Zn_Si in CsCl-type RuSi(110) (Ru/Si termination, site depth 4.2 Å) was studied in BEEF-vdW on rescaled rev-vdW-DF2 geometries (remark: the same calculation in rev-vdW-DF2 missed its lab check on pure metals), where its substitution energy (Zn taken from solid Zn, Si returned to solid Si) equals 0.74 eV.
Within r²SCAN with HSE06 band edges, Mg at an interstitial site in alpha-Al2O3 (space group No. 167) (under the most favourable growth conditions for the dopant, Δμ_Mg = -0.73 eV relative to the elemental phase) (remark: a lower state may be missing; not checked against measurements) is found to have a formation energy with Fermi level at valence band top (charge +2) of -5.13 eV and a formation energy with Fermi level in mid gap of 2.98 eV.
Within ωB97M-V//ωB97X-D3(BJ), gaseous AsCl(SH) (name: chloro(sulfanyl)arsenic) (remark: not checked against measurements) is found to have an adiabatic electron affinity of 1.83 eV.
Within ωB97X-D3(BJ), the gas-phase reaction between MoO2Br2 and SiH4 yielding the addition product MoH(O)(SiH3O)Br2 is found to have a Hirshfeld charge on the Mo in the product of 0.78 e and a Hirshfeld charge on the Si in the product of 0.39 e.